Simulation summary

[PET-OMat-S (machine-learned potential)] tetragonal TiWRuAg in P4mm, #99: C44 = 91.50 GPa, ν_H = 0.321, polycrystalline longitudinal elastic wave velocity v_l = 4.492 km s⁻¹, aggregate shear-wave velocity V_S = 2.304 km s⁻¹, Θ_D (elastic) = 303.1 K
[SevenNet-l3i5 (machine-learned potential)] tetragonal ordered SnS₀.₅Se₀.₅ in P4/mmm, #123: C44 = 12.44 GPa